Computed values

DFT (LDA) predicts that hexagonal ordered TiSi0.5Sn0.5 (P-6m2) has a calculated electronic band gap of 0.0 eV.
SevenNet-0 (machine-learned potential) predicts that zinc-blende AsGa (+3% strain along the [110] axis, no transverse cell relaxation) has a lowest zone-center optical phonon frequency (negative if imaginary) of 208.2 cm^-1.